Computed values

Q: What does vdW-DF2 give for K2ClBr (R-3m) (ε_biax = -3% in the (0001) plane)?
A: The minimum optical phonon frequency ω_min at the Γ point (imaginary modes negative) is 92.14 cm^-1.

Q: What does r²SCAN give for PbSrZrSnO6 (F-43m)?
A: The theoretical density is 7.190 g/cc, the average nearest-neighbor distance is 2.215 Å, the length of lattice vector a is 8.218 Å and the mean distance d_avg of the 12 nearest atoms from the Pb site is 2.905 Å.